Calculated properties

At the DFT-r2SCAN level, hexagonal ZnMoN2 [P63mc, no. 186] (at 300 K) shows a lattice thermal conductivity of 21 W/(m K), an isotopically pure lattice thermal conductivity of 22 W/(m K), a lattice thermal conductivity in 100 nm grains of 14 W/(m K), a lattice thermal diffusivity of 7.3 mm²/s, an isochoric heat capacity of 2.85 MJ/(m³ K) and a heat capacity weighted anharmonic linewidth percent of frequency of 1.2.
At the DFT-HSE06 level, polar Dion–Jacobson phase CsNdNb2O7 shows an electronic permittivity of 3.96, a refractive index of 1.99, a birefringence of 0.109, a reflectance below the gap of 0.109 and an electronic polarisability of 20.0 Å³ per formula unit.
At the r²SCAN+rVV10 level, rhombohedral Bi2Ge2Te5 [R3m, no. 160] shows a rms displacement at 298 K (Bi, c) of 0.135 Å, a rms displacement at 298 K (Bi, perpendicular to c) of 0.106 Å, a rms displacement at 298 K (Ge, c) of 0.125 Å, a rms displacement at 298 K (Ge, perpendicular to c) of 0.122 Å, a rms displacement at 298 K (Te, c) of 0.122 Å and a rms displacement at 298 K (Te, perpendicular to c) of 0.105 Å.
At the r²SCAN+rVV10 and r²SCAN level, orthorhombic Ba2YAlS5 [Cmc21, no. 36] shows a largest clamped film e31f of 0.30 C/m² and a largest harvesting figure of 0.94 GPa.
According to r²SCAN with spin–orbit coupling, n-type carriers in tetragonal SrTiO3 has a Seebeck coefficient at 900 K (doping 1e+18 per cm³) of -762 μV/K, a Seebeck coefficient at 900 K (doping 1e+19 per cm³) of -563 μV/K, a Seebeck coefficient at 900 K (doping 1e+20 per cm³) of -366 μV/K and a Seebeck coefficient at 900 K (doping 1e+21 per cm³) of -177 μV/K.
At the DFT-r2SCAN level, BiMg2SbO6 [R3] shows an electronic permittivity of 4.44, an ionic permittivity of 12.6, a refractive index of 2.11, a birefringence of 0.002, a reflectance below the gap of 0.127 and an electronic polarisability of 15.4 Å³ per formula unit.
At the DFT-r2SCAN level, tetragonal Ti2Ni2SnSb [I-42d, no. 122] shows a mean phonon frequency (Ti) of 212 cm-1, a mean phonon frequency (Ni) of 194 cm-1, a mean phonon frequency (Sn) of 149 cm-1 and a mean phonon frequency (Sb) of 149 cm-1.
At the DFT-r2SCAN level, cubic BaB6 [Pm-3m, no. 221] shows a mean on site force constant (Ba) of 120 N/m and a mean on site force constant (B) of 326 N/m.